We ran DFT-r2SCAN on CrPd6Au (P4/mmm) and found that its mean Bader basin volume (Cr) is 10.5 Å³, its mean Bader basin volume (Pd) is 15.5 Å³ and its mean Bader basin volume (Au) is 17.3 Å³.